Simulation summary

Formula & Case & Theory & Remark & Result \\
\hline
(0001) surface of β-Si3N4 with 6.0 OH and 6.0 NH groups per square nanometre & tetrakis(dimethylamido)molybdenum adsorbed, A = 1.50 nm² per cell & r2SCAN+rVV10 & the slab has a lower form & change in the cell's dipole moment on adsorption (positive if its positive end points outward) 0.84 e Å; zero-point correction to the adsorption energy 0.00 eV; harmonic entropy of adsorption (250 °C, 1 bar) -189 J/(mol K) \\
methylated a-SiO2 representing SiOCH, with surface densities of 2.8 nm⁻² for Si-CH3 and 1.4 nm⁻² for OH & GeH4 adsorbed, A = 1.45 nm² per cell & r2SCAN+rVV10 & one patch of a glass that a learned potential made; the slab may have a lower form & change in the cell's dipole moment on adsorption (positive if its positive end points outward) -0.06 e Å; zero-point correction to the adsorption energy 0.03 eV; harmonic entropy of adsorption (250 °C, 1 bar) -108 J/(mol K) \\
unpassivated a-Al2O3 slab without adsorbates & tetrakis(ethylmethylamido)hafnium adsorbed, A = 1.11 nm² per cell & r2SCAN+rVV10 & crowded by its periodic images; includes a rearrangement of the surface; one patch of a glass that a learned potential made & change in the cell's dipole moment on adsorption (positive if its positive end points outward) 1.07 e Å; zero-point correction to the adsorption energy 0.20 eV; harmonic entropy of adsorption (250 °C, 1 bar) -316 J/(mol K) \\
AlN(0001) with 0.75 ML NH2 + 0.25 ML NH3 on the surface Al atoms & tetraisopropoxohafnium adsorbed, A = 1.00 nm² per cell & r2SCAN+rVV10 & crowded by its periodic images; the polar slab has an unscreened field & change in the cell's dipole moment on adsorption (positive if its positive end points outward) -0.02 e Å; zero-point correction to the adsorption energy 0.06 eV; harmonic entropy of adsorption (250 °C, 1 bar) -248 J/(mol K) \\
hydroxylated monoclinic ZrO2(-111) with 4.5 bridging OH nm⁻² & RuO4 adsorbed, A = 1.33 nm² per cell & r2SCAN+rVV10 & includes a rearrangement of the surface & change in the cell's dipole moment on adsorption (positive if its positive end points outward) -0.33 e Å; zero-point correction to the adsorption energy 0.02 eV; harmonic entropy of adsorption (250 °C, 1 bar) -179 J/(mol K) \\
amorphous HfO2 with 6.7×10¹⁴ OH/cm² & H2 adsorbed on a full inhibitor layer of (dimethylamino)trimethylsilane (bound by SiMe3(NMe2) + H* → SiC3H9* + C2H7N; 2.5 per nm²), A = 1.19 nm² per cell & r2SCAN+rVV10 & one patch of a glass that a learned potential made & change in the cell's dipole moment on adsorption (positive if its positive end points outward) 0.00 e Å; zero-point correction to the adsorption energy 0.07 eV; harmonic entropy of adsorption (250 °C, 1 bar) -83 J/(mol K) \\
Cu(111) (clean surface) & NH3 adsorbed on a full inhibitor layer of acetylacetone (enol) (bound by Hacac → C5H7O2* + ½ H2; 2.7 per nm²), A = 1.48 nm² per cell & r2SCAN+rVV10 & includes a rearrangement of the surface & change in the cell's dipole moment on adsorption (positive if its positive end points outward) 0.07 e Å; change in work function on adsorption -0.09 eV; zero-point correction to the adsorption energy 0.14 eV; harmonic entropy of adsorption (250 °C, 1 bar) -155 J/(mol K) \\
W(110) (clean surface) & ZrCl4 adsorbed, A = 1.13 nm² per cell & r2SCAN+rVV10 & the adsorbed molecule has a nearly broken bond & change in the cell's dipole moment on adsorption (positive if its positive end points outward) 0.39 e Å; change in work function on adsorption -0.63 eV; zero-point correction to the adsorption energy 0.02 eV; harmonic entropy of adsorption (250 °C, 1 bar) -186 J/(mol K) \\